Calculated properties

compound & space group & method & formation energy [eV per atom] & lab value \\
\hline
Rh7Ca3B2 & R-3m & r²SCAN & -0.53 & - \\
GaSi2O6 & P-1 & r²SCAN+rVV10 & -2.51 & - \\
InMg2CuSe4 & Pmn21 & r²SCAN+rVV10 & -0.97 & - \\
SnLiK & I4/mmm & r²SCAN & -0.35 & - \\
Ca3GeN & Pm-3m & PBEsol & -0.80 & - \\
CuGaTe2 & P-4m2 & HSE06 & -0.42 & CuGaTe2 (I-42d): formation enthalpy = -168.2 kJ/mol, or -0.4358 eV/atom \\
ZnCu2SiSe3S & P1 & r²SCAN & -0.54 & - \\
Y3CBi & Cmmm & r²SCAN+rVV10 & -0.73 & - \\
VPtO3 & P-1 & r²SCAN+U & -1.54 & - \\
TlHg6 & P4/mmm & r²SCAN & 0.00 & - \\
Rb2AgScF6 & Fm-3m & r²SCAN & -3.20 & - \\
D019 MoRh3 & P63/mmc & r²SCAN & -0.26 & - \\
Ba5B4O10F2 & C2/c & r²SCAN & -3.16 & - \\
Nb2Ta6Ti & P-3m1 & r²SCAN & 0.02 & - \\
MgLu2O4 & Cmcm & r²SCAN & -3.39 & - \\
TiTa3C4 & Pm-3m & r²SCAN & -0.81 & - \\
KBrO3 & R3m & r²SCAN & -0.67 & formation enthalpy = -360.2 kJ/mol (298 K) \\
In3AsP2 & Cc & r²SCAN & -0.38 & - \\
Sc3ZrO & R3m & r²SCAN & -1.22 & - \\
B2 ZnDy & - & r²SCAN & -0.39 & - \\
Nb5Sb4 & I4/m & r²SCAN & -0.37 & - \\
Ba6Rh2Ag & C2/m & r²SCAN & -0.22 & - \\
Nb4Sr5O15 & P-3c1 & r²SCANh & -3.22 & - \\
Pt3Sr2 & Cmce & r²SCAN & -0.94 & - \\